Formula; Case; Method; Remark; Result
a Si dangling bond (backed by three N) with P in place of the Si near the interface of Si3N4 on the polar faces of Al0.25Ga0.75N; 5.1 Å into the amorphous Si3N4 from interface 2, the N face, (000-1), of Al0.25Ga0.75N against Si3N4; TASK; "one site in one model; the same calculation in HSE06 missed its lab check"; "transition level above valence band of Al0.25Ga0.75N (0/-1) 3.02 eV; transition level above valence band of Al0.25Ga0.75N (-1/-2) 3.48 eV"
an O vacancy near the interface of SiO2 on the polar faces of Al0.25Ga0.75N; 1.4 Å into the amorphous SiO2 from interface 2, the N face, (000-1), of Al0.25Ga0.75N against SiO2, at a site bonded to 2 Si; DFT-r2SCAN; "one site in one model; not converged with the cell's size; the same calculation in HSE06 missed its lab check"; transition level above valence band of Al0.25Ga0.75N (+2/0) 1.40 eV